Computed values

Within HSE06 hybrid DFT, germanium at the lithium position in LiNbO3-type TaLiO3 (remark: this charge state isn't settled) is found to have a nearest-neighbor Ge-O distance (charge state +3) of 1.87 Å, a Ge off-site displacement, q = +3 of 0.21 Å, a nearest-neighbor Ge-O distance (charge state +1) of 2.19 Å and a Ge off-site displacement, q = +1 of 0.11 Å.
Germanium at the titanium position in anatase (TiO2) was studied in DD-RSH-CAM, where its nearest-neighbor Ge-O distance (charge state +2) equals 1.79 Å, its Ge off-site displacement, q = +2 equals 0.27 Å, its nearest-neighbor Ge-O distance (charge state +1) equals 1.83 Å, its Ge off-site displacement, q = +1 equals 0.14 Å, its nearest-neighbor Ge-O distance (charge state 0) equals 1.88 Å and its Ge off-site displacement, q = 0 equals 0.01 Å.
Within r2SCAN meta-GGA, germanium at the beryllium position in wurtzite BeO [P6_3mc, no. 186] is found to have a nearest-neighbor Ge-O distance (charge state +2) of 1.76 Å, a Ge off-site displacement, q = +2 of 0.04 Å, a nearest-neighbor Ge-O distance (charge state +1) of 1.88 Å, a Ge off-site displacement, q = +1 of 0.02 Å, a nearest-neighbor Ge-O distance (charge state 0) of 2.00 Å and a Ge off-site displacement, q = 0 of 0.07 Å.
Germanium at the magnesium position in rock-salt MgO was studied in DD-RSH-CAM, where its nearest-neighbor Ge-O distance (charge state +2) equals 1.91 Å, its Ge off-site displacement, q = +2 equals 0.01 Å, its nearest-neighbor Ge-O distance (charge state 0) equals 2.22 Å and its Ge off-site displacement, q = 0 equals 0.00 Å.
Within HSE06 hybrid DFT, germanium at the tungsten position in WO3 [P2_1/c, no. 14] (remark: this charge state isn't settled) is found to have a nearest-neighbor Ge-O distance (charge state -3) of 1.78 Å and a Ge off-site displacement, q = -3 of 0.09 Å.
Germanium at the indium position in c-In2O3 (on the 8a site with 6 O neighbours at a mean 2.18 Å) was studied in r2SCAN meta-GGA, where its nearest-neighbor Ge-O distance (charge state +1) equals 1.96 Å and its Ge off-site displacement, q = +1 equals 0.00 Å.